First-principles data

According to DFT-PBEsol, the (100) surface of Sn2HgBi2 (P4/mbm) (8.6 Å film) has an avg. NN distance r_NN of 3.114 angstrom, a distance between the top and bottom atomic planes of the slab of 7.549 angstrom and a minimum atomic pair distance r_min of 3.093 angstrom. At the PET-OMat-S (machine-learned potential) level, V4Fe5Al (No. 123) shows a B_0 of 193 GPa.